Simulation summary

Be4FeSi (F-43m), Ru(Fe), 1 in 8 by MS2 (remark: doubtful: it includes the strain energy of another functional's geometry) → ΔE_sub -0.9 eV
C4NbTa2Ti (P4mm), Sc(Ta) (site 1 of 2), 1 in 8 by DFT-PBEsol (remark: doubtful) → ΔE_sub -0.4 eV
Cu2HgSe2SiTe2 (C2), I(Se), 1 in 8 by DFT (LDA) (remark: doubtful: it includes the strain energy of another functional's geometry) → ΔE_sub 0.8 eV
Nb13Ti3 (Amm2), Hf(Ti) (next to 12 Nb and 2 Ti), 1 in 6 by DFT-PBEsol → ΔE_sub 0.1 eV